Formula  Symmetry  Theory  Hole mass (harmonic mean over directions) [m_e]
orthorhombic ordered Sr$_{0.5}$Ca$_{0.5}$Lu$_{2}$O$_{4}$  #38  MS-PBEl  1.408
monoclinic Zn$_{6}$SnS$_{3}$Se$_{4}$  #8  DFT (PBEsol)  0.611